Task: estimate the DFT-r2SCAN result for Lu1 O9 Ta3 (Pmc2_1, no. 26).
Answer: formation enthalpy -3.3 eV/atom

Q: What does rev-vdW-DF2 give for ordered Hg0.125Zn0.875Sb2F8 (C2/m, no. 12)?
A: The mass per unit volume is 4.83 g/cm³ and the decomposition energy ΔEd (compound minus competing phases) is 26 meV per atom.

Task: estimate the DFT-r2SCAN result for K1 O6 Pt1 Ru1 Sr1 (P2_1/m, no. 11).
Answer: mass per unit volume 5.83 g/cm³, decomposition energy ΔEd (compound minus competing phases) 66 meV per atom and atomization energy per atom 4.69 eV/atom

Task: estimate the r²SCAN+U+rVV10 result for krautite MnHAsO4·H2O.
Answer: atomic volume 11 Å³/atom